| Formula | Symmetry | System | Theory | Remark | Result |
|---|---|---|---|---|---|
| Ca2Pd2Ge(1 0 0) | Fdd2 | 4.9-Å-thick slab | GGA-PBE | - | average DOS within approximately ±0.2 eV of the Fermi level 0.845 states/eV per atom |
| NaTl-type LiCd | Fd-3m | (111) surface, 3.8 Å film | rSCAN | doubtful | average DOS within approximately ±0.2 eV of the Fermi level 0.270 states/eV per atom |
| TaVF(0 1 0) | Cm | 7.6-Å-thick slab | LDA | - | average DOS within approximately ±0.2 eV of the Fermi level 0.663 states/eV per atom |
| ZrWTe8 | P422 | - | GGA-PBE | - | average DOS within approximately ±0.2 eV of the Fermi level 0.305 states/eV per atom; Voigt–Reuss–Hill shear modulus 20.45 GPa; polycrystalline Young's modulus (Hill) 50.64 GPa; elastic stiffness coefficient c11 73.88 GPa; elastic stiffness coefficient c12 14.17 GPa; elastic stiffness coefficient c13 9.70 GPa |
| HfCoNiSi2(1 0 0) | I-4m2 | 5.5-Å-thick slab | GGA-PBEsol | - | average DOS within approximately ±0.2 eV of the Fermi level 0.995 states/eV per atom |
| BeFeNi2(1 1 0) | P4/mmm | 3.6-Å-thick slab | GGA-PBE | - | average DOS within approximately ±0.2 eV of the Fermi level 0.873 states/eV per atom; DOS spin polarization near E_F -40.67 %; maximum local spin moment 2.890 μ_B |
| MnNbC2(10-10) | P6_3/mmc | 4.9-Å-thick slab | GGA-PBE | doubtful | average DOS within approximately ±0.2 eV of the Fermi level 0.677 states/eV per atom |
| WMoSi4 | - | (010)-oriented film, ~8 Å thick ({001} of the parent tetragonal lattice), outermost Si replaced by As | GGA-PBE | doubtful | average DOS within approximately ±0.2 eV of the Fermi level 0.782 states/eV per atom |
| HfTiSi2(1 0 0) | Pmn2_1 | 5.5-Å-thick slab | vdW-DF-cx | - | average DOS within approximately ±0.2 eV of the Fermi level 0.519 states/eV per atom |
| ZrTiSi2 | P21/m | (010) surface, 3.7 Å film | GGA-PBE | - | average DOS within approximately ±0.2 eV of the Fermi level 0.721 states/eV per atom |
| TaW | - | (100)-oriented film, thickness ≈ 11 Å, Nb substituted for the outermost Ta | LDA | - | average DOS within approximately ±0.2 eV of the Fermi level 1.108 states/eV per atom |
| WMoN2 | Pmm2 | - | r²SCAN | - | average DOS within approximately ±0.2 eV of the Fermi level 0.516 states/eV per atom |